Simulation summary

a (110)-oriented Pa3Ge surface (No. 121) was studied in DFT-r2SCAN, where its electron work function equals 3.17 eV. Within DFT-r2SCAN, a (10-1)-oriented ScZr5N6 surface (No. 12) is found to have an electron work function of 2.03 eV.